Calculated properties

C18H26N4O12Zn (P-1) / r2SCAN+rVV10 / elastic stiffness constant C45 0.3 GPa / elastic stiffness constant C46 -2.4 GPa / elastic stiffness constant C56 0.6 GPa
LaGeS3 (Pna21) / r2SCAN / number of electrons in occupied 3p states per S atom 4.6 / mean energy of the filled sulfur 3p states measured from the Fermi level -3.14 eV